Calculated properties

Q: What does DFT (r2SCAN) give for monoclinic MgFeGe<sub>2</sub>O<sub>6</sub> (space group C2/c)?
A: The line separation of the ⁵⁷Fe quadrupole doublet is 2.03 mm/s.